WC run on BaCoIrAs2 (space group F222) finished: DOS within ~0.4 eV of E_F = 0.674 states/eV per atom
DFT (PBEsol) run on Pb3S2Se (space group C2/c) finished: incompressibility = 57 GPa
HSE06 hybrid DFT run on Br2CsFSn (space group P21/m, monoclinic), at a pressure of 6 GPa finished: calculated E_g (direct) = 3.717 eV
DFT (PBEsol) run on Au4KRbTe4Tl2 (space group C2/m, monoclinic) finished: lowest optical-branch frequency at the BZ center (negative for an imaginary mode) = 26.68 1/cm
r2SCAN meta-GGA run on BeHg2Te3 (space group P3m1, trigonal) (remark: doubtful: the gap is so narrow that the bands may be inverted) finished: CBM effective mass = 0.04 m_e
HSE06 hybrid DFT run on In2NP (space group P3m1), +0.75% biaxial strain in the (0001) plane finished: mean atomic volume = 20.4 Å3/atom
r2SCAN+rVV10 run on Mn2Fe2HfZrSi4 (space group C222), +1.8% shear strain between [010] and [001] finished: calculated bandgap energy = 0.00 eV
DFT (PBEsol) run on MgLaNi2Ge2 (space group P-3m1), on the lattice of MgLaNi2Si2 finished: e-ph resistivity at 300 K (I ∥ ab) = 43.63 uOhm cm, c-axis electron-phonon resistivity at 300 K = 87.84 uOhm cm, electron-phonon coupling constant λ = 1.365, electron mean free path at 300 K = 2.982 nm
HSE06 hybrid DFT run on AsGaInN (space group Pmn21, orthorhombic), (001)-plane biaxial strain: -1% finished: calculated bandgap energy = 0.00 eV
r2SCAN meta-GGA run on BeMgS4Zn2 (space group R3m, rhombohedral) finished: calculated E_g (direct) = 3.324 eV
PET-OMat-S+D3(BJ) (machine-learned potential) run on MnTe4Zn3 (space group P-42m, tetragonal) finished: incompressibility = 50 GPa
DFT (PBEsol) run on LaPtSi2 (space group R-3m) finished: mean atomic volume = 19.3 Å3/atom
evGW0@PBEsol run on Br3Ca (space group P-1, triclinic) finished: calculated bandgap energy = 4.35 eV
evGW0@r2SCAN run on Cs2SbTe4Y (space group P2/m, monoclinic) finished: calculated bandgap energy = 1.95 eV
DFT-LDA run on MgSnS3 (space group R-3) (remark: doubtful: it includes the strain energy of another functional's geometry) finished: ΔE_f = -0.92 eV atom⁻¹
HISS run on Sn2TiS2Se4 (space group P3m1) finished: calculated E_g (direct) = 1.378 eV